Calculations on MgCu₂GeSe₄ (I4̄2m) with r2SCAN shifted to the HSE06 gap yield a long-wavelength index of refraction of 2.84, an optical dielectric constant of 8.09, a refractive index at 589 nm of 3.35, a zero-frequency electronic birefringence Δn(0) of 0.170, a 589 nm birefringence of 0.214 and an energy at which direct absorption first reaches 1 per micrometre of 1.25 eV.
With r2SCAN shifted to the HSE06 gap, we obtain for Ti₄CdCu₃O₁₂ (Im3̄) a long-wavelength index of refraction of 2.39, an optical dielectric constant of 5.70, a refractive index at 589 nm of 2.49, an Abbe number of 17, an energy at which direct absorption first reaches 1 per micrometre of 3.54 eV and a calculated E_onset − Eg of 0.32 eV.